First-principles data

HSE run on Fe on Ga's site with added H near the interface of SiO2 on the polar faces of GaN, 3.2 Å from the SiO2/Ga-face GaN(0001) interface (interface 1), on the GaN side (remark: one site in one model; its depth differs with its charge; not checked against measurements) finished: binding energy (positive if bound) relative to interstitial H 4.8 Å into the GaN (Fermi level at the VBM of GaN) = 0.63 eV, binding energy (positive if bound) relative to interstitial H 4.8 Å into the GaN (Fermi level at mid-gap of GaN) = 1.14 eV, binding energy (positive if bound) relative to interstitial H 4.8 Å into the GaN (Fermi level at the CBM of GaN) = 1.20 eV